With HSE06 on r²SCAN+rVV10 geometries, we obtain for polar orthorhombic (Pca21) HfO₂ with La on 6.25% of the cation sites and compensating vacancies on 1.56% of the O sites ((001) epitaxial film, -3% biaxial strain, alloy modeled by one Hf₃₀La₂O₆₃ SQS, polarization reversal of 32 formula units along the lowest path found without constraints) (remark: not checked against measurements; the path passes a structure below both polar states) an energy barrier to polarisation reversal, ΔEb of 29.8 meV per formula unit.
With r²SCAN+rVV10, we obtain for wurtzite GaN with Be on 12.5% of the cation sites and Si on 12.5% of the cation sites (stress-free, one quasi-random Ga36Be6Si6N48 cell, lowest unconstrained path found for polarization reversal in 48 formula units) (remark: not checked against measurements) an energy barrier to polarisation reversal, ΔEb of 97.7 meV per formula unit.
With PBEsol, we obtain for wurtzite-structure Al₀.₇₅Sc₀.₂₅N with 6.25% cation-site occupancy by silicon and 2.08% charge-compensating metal-site vacancies ((0001) film, +3% biaxial strain, Al₃₂Sc₁₂Si₃N₄₈ SQS cell, homogeneous polarization switching via the h-BN-like structure) (remark: not checked against measurements) an energy barrier to polarisation reversal, ΔEb of 86.7 meV per formula unit, a reaction energy of polarization switching, E_final − E_initial, without dopant rearrangement of 1.2 meV per formula unit and a Ps along c (ΔP/2) of 94.8 μC/cm².
With r2SCAN, we obtain for wurtzite Al0.67Sc0.33N with Hf on 8.33% of the cation sites and C on 8.33% of the anion sites (stress-free, one quasi-random Al28Sc16Hf4C4N44 cell, lowest unconstrained path found for polarization reversal in 48 formula units) (remark: not checked against measurements) an energy barrier to polarisation reversal, ΔEb of 49.9 meV per formula unit.
With r2SCAN, we obtain for wurtzite ZnO with Na on 16.7% of the cation sites and B on 16.7% of the cation sites (stress-free, one quasi-random Zn32Na8B8O48 cell, uniform polarization reversal through the layered hexagonal structure) (remark: not checked against measurements) an energy barrier to polarisation reversal, ΔEb of 149.5 meV per formula unit, a reaction energy of polarization switching, E_final − E_initial, without dopant rearrangement of 7.9 meV per formula unit and a Ps along c (ΔP/2) of 87.8 μC/cm².
With r²SCAN+rVV10, we obtain for polar orthorhombic (Pca21) HfO₂ with Sc on 12.5% of the cation sites and compensating vacancies on 3.12% of the O sites ((001)-oriented film at -2% epitaxial strain, biaxial, one Hf₂₈Sc₄O₆₂ special quasirandom structure, uniform switching through the Pbcm phase, oxygen ions passing through the cation planes) (remark: not checked against measurements; includes an atom's hop to another site) an energy barrier to polarisation reversal, ΔEb of 152.8 meV per formula unit, a reaction energy of polarization switching, E_final − E_initial, without dopant rearrangement of 6.9 meV per formula unit and a Ps along c (ΔP/2) of 71.4 μC/cm².
Calculations on wurtzite ZnO with Ca on 8.33% of the cation sites ((0001) film at -1% biaxial strain, one quasi-random Zn44Ca4O48 cell, lowest unconstrained path found for polarization reversal in 48 formula units) with LDA (remark: not checked against measurements) yield an energy barrier to polarisation reversal, ΔEb of 61.8 meV per formula unit.
Calculations on Pca2₁ Hf₀.₅Zr₀.₅O₂ with Ba on 6.25% and Nb on 12.5% of the cation sites (zero stress, single Hf₁₃Zr₁₃Nb₄Ba₂O₆₄ SQS, homogeneous polarization switching via the tetragonal phase) with r2SCAN (remark: not checked against measurements) yield an energy barrier to polarisation reversal, ΔEb of 32.7 meV per formula unit, a reaction energy of polarization switching, E_final − E_initial, without dopant rearrangement of -24.4 meV per formula unit and a Ps along c (ΔP/2) of 48.9 μC/cm².
With PBEsol, we obtain for the polar Pca2₁ phase of Hf₀.₇₅Zr₀.₂₅O₂ with 6.25 cat.% Ti (zero pressure, single Hf₂₃Zr₇Ti₂O₆₄ SQS realization, uniform (no nucleation or domain walls) switching via Pbcm with through-plane O displacement past the cations) (remark: not checked against measurements) an energy barrier to polarisation reversal, ΔEb of 145.9 meV per formula unit, a reaction energy of polarization switching, E_final − E_initial, without dopant rearrangement of -0.3 meV per formula unit and a Ps along c (ΔP/2) of 68.0 μC/cm².
Calculations on polar orthorhombic (Pca21) Hf₀.₅Zr₀.₅O₂ with Sr on 3.12% of the cation sites and compensating vacancies on 1.56% of the O sites ((111)-oriented film at +1% epitaxial strain, biaxial, one Zr₁₆Hf₁₅SrO₆₃ special quasirandom structure, uniform switching in which polar layers become spacers and vice versa) with LDA (remark: not checked against measurements) yield an energy barrier to polarisation reversal, ΔEb of 49.0 meV per formula unit, a reaction energy of polarization switching, E_final − E_initial, without dopant rearrangement of 17.3 meV per formula unit and a Ps along c (ΔP/2) of 50.2 μC/cm².
Calculations on wurtzite-type GaN with calcium substituted on 8.33% and zirconium on 8.33% of the cation sites ((0001) film, +2% biaxial strain, Ga₄₀Ca₄Zr₄N₄₈ SQS cell, homogeneous polarization switching via the h-BN-like structure) with HSE06 on r²SCAN+rVV10 geometries (remark: not checked against measurements) yield an energy barrier to polarisation reversal, ΔEb of 352.7 meV per formula unit.
With LDA, we obtain for wurtzite-type AlN with gallium substituted on 16.7% and yttrium on 16.7% of the cation sites (0 GPa, one Al₃₂Ga₈Y₈N₄₈ quasirandom supercell, lowest of the unconstrained ferroelectric switching paths found, 48 formula units) (remark: not checked against measurements) an energy barrier to polarisation reversal, ΔEb of 73.8 meV per formula unit.
Calculations on wurtzite-type AlN with zinc substituted on 16.7% and hafnium on 16.7% of the cation sites ((0001) film, -2% biaxial strain, Al₃₂Zn₈Hf₈N₄₈ SQS cell, homogeneous polarization switching via the h-BN-like structure) with LDA (remark: not checked against measurements) yield an energy barrier to polarisation reversal, ΔEb of 432.9 meV per formula unit, a reaction energy of polarization switching, E_final − E_initial, without dopant rearrangement of -8.2 meV per formula unit and a Ps along c (ΔP/2) of 133.3 μC/cm².
With PBEsol, we obtain for Pca2₁ Hf₀.₅Zr₀.₅O₂ with Y on 12.5% and Mo on 6.25% of the cation sites (zero pressure, single Hf₁₃Zr₁₃Y₄Mo₂O₆₄ SQS realization, uniform (no nucleation or domain walls) switching via Pbcm with through-plane O displacement past the cations) (remark: not checked against measurements) an energy barrier to polarisation reversal, ΔEb of 167.7 meV per formula unit, a reaction energy of polarization switching, E_final − E_initial, without dopant rearrangement of 4.1 meV per formula unit and a Ps along c (ΔP/2) of 71.3 μC/cm².
Calculations on polar orthorhombic (Pca21) Hf0.5Zr0.5O2 with Ce on 12.5% of the cation sites ((111) film at 0% biaxial strain, one quasi-random Hf14Zr14Ce4O64 cell, lowest unconstrained path found for polarization reversal in 32 formula units) with HSE06 on r²SCAN+rVV10 geometries (remark: not checked against measurements) yield an energy barrier to polarisation reversal, ΔEb of 37.3 meV per formula unit.
With r²SCAN+rVV10, we obtain for wurtzite-structure Al₀.₇₅Sc₀.₂₅N with 6.25% cation-site occupancy by zirconium and 2.08% charge-compensating metal-site vacancies ((0001) film, -3% biaxial strain, Al₃₂Sc₁₂Zr₃N₄₈ SQS cell, homogeneous polarization switching via the h-BN-like structure) (remark: not checked against measurements) an energy barrier to polarisation reversal, ΔEb of 391.1 meV per formula unit, a reaction energy of polarization switching, E_final − E_initial, without dopant rearrangement of 9.5 meV per formula unit and a Ps along c (ΔP/2) of 121.1 μC/cm².
Calculations on Pca2₁ HfO₂ with Ba on 3.12% and W on 3.12% of the cation sites (no applied stress, Hf₃₀BaWO₆₄ quasirandom supercell (one configuration), homogeneous reversal via polar-spacer layer interchange) with r2SCAN (remark: not checked against measurements) yield an energy barrier to polarisation reversal, ΔEb of 40.4 meV per formula unit, a reaction energy of polarization switching, E_final − E_initial, without dopant rearrangement of 1.9 meV per formula unit and a Ps along c (ΔP/2) of 50.1 μC/cm².
With r²SCAN+rVV10, we obtain for wurtzite-structure ZnO with 8.33% cation-site occupancy by lanthanum and 4.17% charge-compensating metal-site vacancies (0 GPa, one Zn₄₂La₄O₄₈ quasirandom supercell, lowest of the unconstrained ferroelectric switching paths found, 48 formula units) (remark: not checked against measurements) an energy barrier to polarisation reversal, ΔEb of 60.3 meV per formula unit.
Calculations on polar orthorhombic (Pca21) HfO2 with Tm on 6.25% of the cation sites and compensating vacancies on 1.56% of the O sites (stress-free, one quasi-random Hf30Tm2O63 cell, uniform polarization reversal through the tetragonal structure) with LDA (remark: not checked against measurements; the tetragonal structure is distorted) yield an energy barrier to polarisation reversal, ΔEb of 60.4 meV per formula unit, a reaction energy of polarization switching, E_final − E_initial, without dopant rearrangement of 12.9 meV per formula unit and a Ps along c (ΔP/2) of 52.1 μC/cm².
Calculations on wurtzite-type AlN with calcium substituted on 16.7% and silicon on 16.7% of the cation sites ((0001) epitaxial film, +2% biaxial strain, alloy modeled by one Al₃₂Ca₈Si₈N₄₈ SQS, polarization reversal of 48 formula units along the lowest path found without constraints) with PBEsol (remark: not checked against measurements) yield an energy barrier to polarisation reversal, ΔEb of 61.2 meV per formula unit.
With r2SCAN, we obtain for wurtzite AlN co-doped with 25% Mg and 25% Hf on the cation sublattice, with the dopants restricted to every other basal plane (stress-free Al₂₄Mg₁₂Hf₁₂N₄₈ supercell, lowest-barrier unconstrained polarization reversal pathway found in 48 f.u.) (remark: not checked against measurements) an energy barrier to polarisation reversal, ΔEb of 44.6 meV per formula unit.
With r²SCAN+rVV10, we obtain for Pca2₁ HfO₂ with Sr on 3.12% and W on 3.12% of the cation sites (zero pressure, single Hf₃₀SrWO₆₄ SQS realization, uniform (no nucleation or domain walls) switching via Pbcm with through-plane O displacement past the cations) (remark: not checked against measurements) an energy barrier to polarisation reversal, ΔEb of 158.3 meV per formula unit, a reaction energy of polarization switching, E_final − E_initial, without dopant rearrangement of 1.1 meV per formula unit and a Ps along c (ΔP/2) of 68.3 μC/cm².
Calculations on wurtzite ZnO with Be on 8.33% of the cation sites ((0001) film at +1% biaxial strain, one quasi-random Zn44Be4O48 cell, uniform polarization reversal through the layered hexagonal structure) with r2SCAN (remark: not checked against measurements) yield an energy barrier to polarisation reversal, ΔEb of 199.4 meV per formula unit, a reaction energy of polarization switching, E_final − E_initial, without dopant rearrangement of 0.0 meV per formula unit and a Ps along c (ΔP/2) of 83.2 μC/cm².
Calculations on polar orthorhombic (Pca21) Hf₀.₅Zr₀.₅O₂ with Mg on 6.25% of the cation sites and compensating vacancies on 3.12% of the O sites ((111) epitaxial film, 0% biaxial strain, alloy modeled by one Hf₁₅Zr₁₅Mg₂O₆₂ SQS, polarization reversal of 32 formula units along the lowest path found without constraints) with r²SCAN+rVV10 (remark: not checked against measurements) yield an energy barrier to polarisation reversal, ΔEb of 26.4 meV per formula unit.
Calculations on polar orthorhombic (Pca21) Hf₀.₅Zr₀.₅O₂ with Zn on 3.12% of the cation sites and compensating vacancies on 1.56% of the O sites (ε = -2% (biaxial), (111) film, Zr₁₆Hf₁₅ZnO₆₃ SQS supercell, uniform P reversal along the tetragonal-mediated path) with LDA (remark: not checked against measurements; the tetragonal structure is distorted) yield an energy barrier to polarisation reversal, ΔEb of 39.1 meV per formula unit, a reaction energy of polarization switching, E_final − E_initial, without dopant rearrangement of 12.4 meV per formula unit and a Ps along c (ΔP/2) of 54.7 μC/cm².
With PBEsol, we obtain for wurtzite AlN with Sr on 4.17% of the cation sites and Zr on 4.17% of the cation sites (stress-free, one quasi-random Al44Sr2Zr2N48 cell, uniform polarization reversal through the layered hexagonal structure) (remark: not checked against measurements) an energy barrier to polarisation reversal, ΔEb of 199.6 meV per formula unit, a reaction energy of polarization switching, E_final − E_initial, without dopant rearrangement of 11.9 meV per formula unit and a Ps along c (ΔP/2) of 126.9 μC/cm².
With HSE06 on r²SCAN+rVV10 geometries, we obtain for Pca2₁ ZrO₂ with Y on 3.12% and V on 3.12% of the cation sites (0 GPa, one Zr₃₀YVO₆₄ quasirandom supercell, lowest of the unconstrained ferroelectric switching paths found, 32 formula units) (remark: not checked against measurements) an energy barrier to polarisation reversal, ΔEb of 15.7 meV per formula unit.
Calculations on wurtzite-type AlN with beryllium substituted on 4.17% and titanium on 4.17% of the cation sites (0 GPa, one Al₄₄Be₂Ti₂N₄₈ quasirandom supercell, lowest of the unconstrained ferroelectric switching paths found, 48 formula units) with r2SCAN (remark: not checked against measurements) yield an energy barrier to polarisation reversal, ΔEb of 80.3 meV per formula unit.
With LDA, we obtain for wurtzite-type AlN with magnesium substituted on 16.7% and hafnium on 16.7% of the cation sites ((0001) film, -2% biaxial strain, Al₃₂Mg₈Hf₈N₄₈ SQS cell, homogeneous polarization switching via the h-BN-like structure) (remark: not checked against measurements) an energy barrier to polarisation reversal, ΔEb of 370.3 meV per formula unit, a reaction energy of polarization switching, E_final − E_initial, without dopant rearrangement of -6.1 meV per formula unit and a Ps along c (ΔP/2) of 129.3 μC/cm².
Calculations on polar orthorhombic (Pca21) HfO2 with Sr on 3.12% of the cation sites, compensating vacancies on 1.56% of the O sites and uncompensated vacancies on 1.56% of the O sites (stress-free, one quasi-random Hf31SrO62 cell, lowest unconstrained path found for polarization reversal in 32 formula units) with HSE06 on r²SCAN+rVV10 geometries (remark: not checked against measurements; may be too high; a path that begins at a vacancy wasn't tried) yield an energy barrier to polarisation reversal, ΔEb of 64.9 meV per formula unit.
With PBEsol, we obtain for polar orthorhombic Hf₀.₅Zr₀.₅O₂ (space group Pca2₁) ((011)-oriented film at 0% epitaxial strain, biaxial, one Hf₁₆Zr₁₆O₆₄ special quasirandom structure, uniform switching in which polar layers become spacers and vice versa) (remark: not checked against measurements) an energy barrier to polarisation reversal, ΔEb of 61.1 meV per formula unit and a Ps along c (ΔP/2) of 54.4 μC/cm².
Calculations on wurtzite Al0.67Sc0.33N with Zn on 4.17% of the cation sites and Si on 4.17% of the cation sites (stress-free, one quasi-random Al28Sc16Si2Zn2N48 cell, lowest unconstrained path found for polarization reversal in 48 formula units) with HSE06 on r²SCAN+rVV10 geometries (remark: not checked against measurements) yield an energy barrier to polarisation reversal, ΔEb of 64.8 meV per formula unit.